DFT results

formula & space group & theory & E$_{form}$ [eV atom⁻¹] \\
\hline
intermetallic TiAlCu$_2$ & P4mm & DFT-PBEsol & -0.2 \\